Computed values

1. orthorhombic TiNb$_2$Ge in Cmcm: hybrid DFT (HSE06) average DOS within approximately ±0.2 eV of the Fermi level 0.469 states/eV per atom, G$_{Hill}$ 40.41 GPa, Hill-averaged Young's modulus 112.5 GPa, Poisson's ratio ν$_H$ in the Hill approximation 0.392, polycrystalline longitudinal sound velocity 5.442 km/s, S-wave velocity of the polycrystalline material 2.292 km/s